Calculated properties

Task: estimate the r²SCAN result for PaCuP2 (space group I4/mmm).
Answer: resistivity–mean free path product along the worst axis 68.0 ×10⁻¹⁶ Ω m²

Q: What does r²SCAN give for ZrTaAlC (space group P-3m1, No. 164)?
A: The Zr 4d partial density of states at the Fermi level per eV per Zr atom is 0.38, the Ta 5d partial density of states at the Fermi level per eV per Ta atom is 0.69, the Al 3p partial density of states at the Fermi level per eV per Al atom is 0.11 and the C 2p partial density of states at the Fermi level per eV per C atom is 0.035.

Q: What does r²SCAN+U give for Ni3O2(BO3) (space group P2/m, No. 10)?
A: The Ni 3d orbital occupancy per atom is 8.2, the EF-referenced center of mass of the occupied Ni 3d partial DOS is -3.14 eV, the B 2p orbital occupancy per atom is 1.0, the EF-referenced center of mass of the occupied B 2p partial DOS is -5.73 eV, the O 2p orbital occupancy per atom is 5.1 and the EF-referenced center of mass of the occupied O 2p partial DOS is -3.95 eV.

Q: What does r²SCAN+U+rVV10 give for Rb3Cd2MnBr9 (space group P-3m1, No. 164)?
A: The calculated smallest valence-to-conduction band separation at the same k-point is 1.87 eV.

Task: estimate the r²SCAN result for TiRuGe (space group Ima2).
Answer: crystallographic density Dx 8.28 g/cm3

Task: estimate the r²SCAN result for PuAl2Si2 (space group Imma, No. 74).
Answer: ε′(633 nm) -0.65 and imaginary part of the relative permittivity at 633 nm 35

Q: What does r²SCAN give for CuCrTaS4 (space group Imma)?
A: The K0 is 102 GPa.

Task: estimate the r²SCAN+U result for MnTaVO6 (space group P-31c, No. 163).
Answer: me* in the ab plane 4.0 m0 and electron effective mass me* along the c direction 44 m0